Calculated properties

DFT-PBEsol run on W (Im-3m, cubic), [1-10]-oriented step edge on the (110) face, stepped (7 7 -2) face without reconstruction, monolayer steps, 11.1 Å terrace width, 9-coordinate W atom counting bonds up to 3.28 Å finished: z − z_bulk (z along the outward normal of the vicinal surface) = -0.14 Å, mean bond-length relaxation (d − d_bulk)/d_bulk = -2.1 %, occupied d-band center relative to the Fermi level = -2.43 eV
DFT-PBEsol run on Rh (Fm-3m), open step along [11-2] on the (111) surface, unreconstructed, one layer high, from the vicinal (354) surface with terraces 10.7 Å wide, mean over the Rh atoms with 9 neighbours within 3.20 Å finished: z − z_bulk (z along the outward normal of the vicinal surface) = -0.06 Å, mean bond-length relaxation (d − d_bulk)/d_bulk = -0.8 %, occupied d-band center relative to the Fermi level = -2.59 eV
DFT (r2SCAN) run on TaAl3 (I4/mmm), (100) surface, D022 structure, 15.3 Å slab, relaxed in the 1×1 cell, cut between atomic planes 1.92 Å apart, with Ta and Al outermost on both sides, for the Al atom 1.89 Å below the outermost atom finished: outward displacement from the ideal bulk position = 0.04 Å, displacement parallel to the surface from the ideal bulk site = 0.01 Å, Bader effective charge Q = 0.61 e, d_min(Al-Al) = 2.693 Å
DFT (r2SCAN) run on Al (Fm-3m, cubic), (100) facet, 16.0 Å thick slab, relaxed (1×1) surface, cleaved between atomic layers 1.99 Å apart, Al atom 2.00 Å below the topmost atom finished: outward displacement from the ideal bulk position = 0.00 Å, displacement parallel to the surface from the ideal bulk site = 0.00 Å, Bader effective charge Q = 0.00 e, d_min(Al-Al) = 2.823 Å
DFT-PBEsol run on CoSi2, close-packed A-step edge (square microfacet) on the (111) face, fluorite structure, unreconstructed, terrace ending in a whole Si-Co-Si layer, one layer high, from the vicinal (112) surface with terraces 8.7 Å wide, third lowest-energy edge termination in PBEsol at midway chemical potentials, whose least coordinated atom is Co with 4 neighbours, with 1 fewer Si atom per period than the crystal and its terraces would have, mean over the Co atoms with 7 neighbours within 2.76 Å finished: z − z_bulk (z along the outward normal of the vicinal surface) = 0.03 Å, mean bond-length relaxation (d − d_bulk)/d_bulk = -0.5 %, occupied d-band center relative to the Fermi level = -2.21 eV
DFT (r2SCAN) run on RhAl (Pm-3m, cubic), (111) facet, Rh termination, Al site 0.64 Å deeper than the outermost atom, 15.5 Å slab with Al-terminated back face, cleaved at a 0.86 Å interplanar gap, geometry optimized with 1×1 periodicity finished: outward displacement from the ideal bulk position = 0.03 Å, displacement parallel to the surface from the ideal bulk site = 0.00 Å, Bader effective charge Q = 1.78 e, d_min(Al-Rh) = 2.514 Å
DFT-PBEsol run on Ni (Fm-3m, cubic), kink in a ledge lying along [011] on the (100) surface plane, non-reconstructed (11 -2 1) vicinal slab, 7.3 Å kink separation, 9.0 Å terrace width, mean for 8-coordinate nickel atoms counting bonds up to 2.94 Å finished: z − z_bulk (z along the outward normal of the vicinal surface) = -0.06 Å, mean bond-length relaxation (d − d_bulk)/d_bulk = -1.1 %, occupied d-band center relative to the Fermi level = -1.72 eV, site-resolved magnetic moment = 0.73 μ_B
DFT-PBEsol run on WSi2, step along [001] on the (110) surface, C11b structure, unreconstructed, one layer high, from the vicinal (530) surface with terraces 9.1 Å wide, mean over the Si atoms with 8 neighbours within 3.13 Å finished: z − z_bulk (z along the outward normal of the vicinal surface) = 0.01 Å, mean bond-length relaxation (d − d_bulk)/d_bulk = -0.1 %